Crystal  Case  Theory  Remark  Mean length of the stretching bonds [Å]
hydroxylated (101) face of α-cristobalite SiO2 with 4.9 OH nm⁻² present as single silanols  band of the Si-O stretch of O bonded to Mo and Si (mixed with the Mo-O stretch of O bonded to Mo and Si; one mode per cell) at the reacting site after the step O-MoOCl3* + H2S → O-MoOCl2(SH)* + HCl (earlier: MoOCl4 binds at O-H and loses Cl as HCl), cell covering 1.6 square nanometres  PBEsol  the product may have lower forms  1.664
(NH2 + H)/Si(100)-(2×1) with one pair on every dimer and all pairs oriented alike along the row  band of the Si-H stretch of SiH bonded to three Si (one mode per cell) at the reacting site before the step N-H* + Hf(NEtMe)4 → N-Hf(NEtMe)3* + HNEtMe, cell covering 1.2 square nanometres  rev-vdW-DF2  -  1.511